Simulation summary

* Cd$_{x}$Mg$_{1-x}$CN$_{2}$ (x = 0.367) in R-3m, substitutionally disordered alloy: r2SCAN formation energy -0.48 eV/atom
* SiSe$_{2}$ (silicon(IV) selenide) in P2$_{1}$/c, arsenic-on-selenium substitution ($\mathrm{As_{Se}}$), site 4e at 0.42 0.17 0.4: r2SCAN+rVV10 with HSE06 band edges unpaired electrons (charge +1) 0.00, unpaired electrons (charge 0) 1, unpaired electrons (charge -1) 0.00
* Y$_{2}$O$_{2}$(CN$_{2}$) (yttrium oxide carbodiimide) in P-3m1, (01-11) facet, O termination above N, from the bulk band edges: r2SCAN ionization energy 5.86 eV
* V$_{4}$As$_{3}$ in C2/m, (10-1) facet, As termination above V and VAs: r2SCAN surface energy 1.35 J/m2